ordered Ga$_{0.6}$Al$_{0.4}$P$_{0.6}$Sb$_{0.4}$ (space group R3m) by PET-OMat-S (machine-learned potential) → elastic constant C44 30.37 GPa
KFeTe$_2$ (space group C2/c), (010)-plane biaxial strain: -1.5% by hybrid DFT (HSE06) (remark: doubtful: it includes the strain energy of another functional's geometry) → energy relative to the unstrained cell 8.847 meV/atom